GLLB-SC run on 3C-CSi [F-43m] finished: hole effective mass mh* harmonically averaged over directions = 0.507 m₀; vs experiment: hole mass = 0.45 m_e (3C)
optB88-vdW run on WMoS4 (tungsten molybdenum sulfide) [Pmma], at the lattice parameters of WMoSe4 finished: hole effective mass mh* harmonically averaged over directions = 0.806 m₀
DFT (PBE) run on La2GaAlO6 (lanthanum gallium aluminum oxide) [C2/m] finished: hole effective mass mh* harmonically averaged over directions = 1.531 m₀
r2SCAN meta-GGA run on LuScTa2O8 (lutetium scandium tantalum oxide) [Cm], uniaxial strain ∥ [100]: -3% (remark: doubtful) finished: hole effective mass mh* harmonically averaged over directions = 6.035 m₀
DFT (PBEsol) run on Mg4ZrSnO8 [P2/m] (remark: doubtful) finished: hole effective mass mh* harmonically averaged over directions = 1.443 m₀
rSCAN run on K5CuSe3 (potassium copper selenide) [P-62m] (remark: doubtful) finished: hole effective mass mh* harmonically averaged over directions = 4.770 m₀
r2SCAN+rVV10 run on In2GaAlO6 (indium gallium aluminum oxide) [Cm] (remark: doubtful) finished: hole effective mass mh* harmonically averaged over directions = 3.408 m₀
DFT (PBEsol) run on PbHfO3 (lead hafnium oxide) [I4/m] finished: hole effective mass mh* harmonically averaged over directions = 1.110 m₀
DFT (PBEsol) run on CsNa3Se6 [Cm] finished: hole effective mass mh* harmonically averaged over directions = 1.363 m₀
optB88-vdW run on cubic Cl3CsPb [Pm-3m] finished: hole effective mass mh* harmonically averaged over directions = 0.213 m₀
DFT-LDA run on β-N2SZr2, uniaxial strain ∥ [1-100]: -3% finished: hole effective mass mh* harmonically averaged over directions = 0.447 m₀, E_strain = 7.859 meV/atom, σ (uniaxial, tension positive) = -5.896 GPa
revPBE run on Sr2HfSnO6 [P4/mmm], at 5 GPa (remark: doubtful) finished: hole effective mass mh* harmonically averaged over directions = 1.311 m₀